First-principles data

| Crystal | System | Method | Remark | Minimum Cl–Pt bond distance to the substrate [angstrom] | Maximum bond length r_max(Cl–Pt_surf) [angstrom] | Height above the topmost non-hydrogen atom of the adsorbate-free surface [angstrom] |
|---|---|---|---|---|---|---|
| uncovered (111) face of platinum | Cl atom (bonded to 3 Pt of the surface; one of 2 alike) of the adsorbed product of the step TiCl3* → TiCl2* + Cl* (earlier: TiCl4 dissociates at its bond to Cl), surface coverage 0.94 nm⁻² | r²SCAN+rVV10 | the program warned about the relaxation's electronic state; the product may have lower forms | 2.47 | 2.48 | 1.8 |